According to r²SCAN, monoclinic ZrSc2Na2S6 (space group C2/m, monoclinic) has a mean Bader charge (Na) of 0.87 e, a mean Bader charge (Sc) of 1.88 e, a mean Bader charge (Zr) of 2.23 e and a mean Bader charge (S) of -1.29 e.
According to r²SCAN, orthorhombic CuPd3Y3 (space group Imm2, orthorhombic) has a mean Bader charge (Y) of 1.69 e, a mean Bader charge (Pd) of -1.47 e and a mean Bader charge (Cu) of -0.68 e.
At the r²SCAN level, triclinic Zn3(HPO4)(SeO3)2·H2O (space group P-1, triclinic) shows a mean Bader charge (Zn) of 1.43 e, a mean Bader charge (H) of 0.65 e, a mean Bader charge (P) of 3.88 e, a mean Bader charge (Se) of 2.08 e and a mean Bader charge (O) of -1.30 e.
According to r²SCAN+rVV10, tetragonal C10H16N8O3 (space group I41, tetragonal) has a mean Bader charge (C) of 0.76 e, a mean Bader charge (H) of 0.30 e, a mean Bader charge (O) of -1.25 e and a mean Bader charge (N) of -1.07 e.
At the r²SCAN level, tetragonal Sn2NiTe2F2 (space group P-4m2, tetragonal) shows a mean Bader charge (Ni) of 0.09 e, a mean Bader charge (Sn) of 1.25 e, a mean Bader charge (Te) of -0.46 e and a mean Bader charge (F) of -0.83 e.
At the r²SCAN+rVV10 level, C8H6BrNO3 (space group P-1) shows a mean Bader charge (C) of 0.14 e, a mean Bader charge (H) of 0.12 e, a mean Bader charge (O) of -0.73 e, a mean Bader charge (N) of 0.37 e and a mean Bader charge (Br) of -0.08 e.
According to r²SCAN, orthorhombic SnAu3Ba4 (space group Pmm2, orthorhombic) has a mean Bader charge (Ba) of 1.19 e, a mean Bader charge (Au) of -1.22 e and a mean Bader charge (Sn) of -1.11 e.
At the r²SCAN+U level, orthorhombic Na2SrVO9P2 (space group Pnma, orthorhombic) shows a mean Bader charge (Na) of 0.89 e, a mean Bader charge (Sr) of 1.68 e, a mean Bader charge (V) of 2.20 e, a mean Bader charge (P) of 3.87 e and a mean Bader charge (O) of -1.49 e.
According to r²SCAN, tetragonal Pt4IrNb5 (space group P4/mmm, tetragonal) has a mean Bader charge (Nb) of 1.15 e, a mean Bader charge (Ir) of -1.21 e and a mean Bader charge (Pt) of -1.13 e.
According to r²SCAN+rVV10, trigonal Y3As2Te (space group P-3m1, trigonal) has a mean Bader charge (Y) of 1.76 e, a mean Bader charge (As) of -1.94 e and a mean Bader charge (Te) of -1.41 e.
At the r²SCAN level, trigonal ordered Zr0.5Ti0.5Sb0.5P0.5 (space group P-3m1, trigonal) shows a mean Bader charge (Zr) of 1.57 e, a mean Bader charge (Ti) of 1.41 e, a mean Bader charge (Sb) of -1.16 e and a mean Bader charge (P) of -1.82 e.
According to r²SCAN, trigonal Ag3Pt2Sc4 (space group P-3m1, trigonal) has a mean Bader charge (Sc) of 1.59 e, a mean Bader charge (Pt) of -2.02 e and a mean Bader charge (Ag) of -0.77 e.
According to r²SCAN+U, trigonal PuNa2Cs3Cl9 (space group P-3m1, trigonal) has a mean Bader charge (Cs) of 0.89 e, a mean Bader charge (Na) of 0.88 e, a mean Bader charge (Pu) of 2.29 e and a mean Bader charge (Cl) of -0.75 e.
At the r²SCAN level, Pb2ZnTeO6 (space group C2/m) shows a mean Bader charge (Pb) of 1.45 e, a mean Bader charge (Zn) of 1.45 e, a mean Bader charge (Te) of 3.40 e and a mean Bader charge (O) of -1.29 e.
At the r²SCAN+U level, monoclinic V3Y2O9 (space group P21, monoclinic) shows a mean Bader charge (Y) of 2.25 e, a mean Bader charge (V) of 2.20 e and a mean Bader charge (O) of -1.23 e.
According to r²SCAN+U, cubic ThNiF6 (space group Fm-3m, cubic) has a mean Bader charge (Ni) of 1.55 e, a mean Bader charge (Th) of 3.03 e and a mean Bader charge (F) of -0.76 e.
According to r²SCAN, Ba2PtGe (space group Amm2) has a mean Bader charge (Ba) of 1.17 e, a mean Bader charge (Pt) of -1.48 e and a mean Bader charge (Ge) of -0.87 e.
According to r²SCAN+rVV10, C6H7NS (space group Pc) has a mean Bader charge (C) of 0.00 e, a mean Bader charge (H) of 0.24 e, a mean Bader charge (N) of -1.21 e and a mean Bader charge (S) of -0.48 e.
At the r²SCAN level, tetragonal Zn9Rh2La (space group I41/amd, tetragonal) shows a mean Bader charge (La) of 1.49 e, a mean Bader charge (Rh) of -0.91 e and a mean Bader charge (Zn) of 0.04 e.
At the r²SCAN+rVV10 level, C6H4N8O3 (space group C2/c) shows a mean Bader charge (C) of 0.82 e, a mean Bader charge (H) of 0.50 e, a mean Bader charge (O) of -0.35 e and a mean Bader charge (N) of -0.74 e.
According to r²SCAN+U, trigonal PuPbLiBr6 (space group P-31c, trigonal) has a mean Bader charge (Li) of 0.92 e, a mean Bader charge (Pb) of 1.26 e, a mean Bader charge (Pu) of 1.96 e and a mean Bader charge (Br) of -0.69 e.
At the r²SCAN level, tetragonal Mo3Ta4 (space group I4/mmm, tetragonal) shows a mean Bader charge (Ta) of 0.44 e and a mean Bader charge (Mo) of -0.58 e.
At the r²SCAN+rVV10 level, tetragonal GaCd2CuSe4 (space group I-42m, tetragonal) shows a mean Bader charge (Cu) of 0.43 e, a mean Bader charge (Cd) of 0.79 e, a mean Bader charge (Ga) of 1.08 e and a mean Bader charge (Se) of -0.77 e.
At the r²SCAN+rVV10 level, triclinic C8H8O4F2 (space group P-1, triclinic) shows a mean Bader charge (C) of 0.66 e, a mean Bader charge (H) of 0.10 e, a mean Bader charge (O) of -1.18 e and a mean Bader charge (F) of -0.68 e.